elementary step AlHF* + * → AlH* + F* on Mo(110) | rev-vdW-DF2 (remark: this method puts whole depositions too far uphill) | reaction energy (each species adsorbed separately) 0.71 eV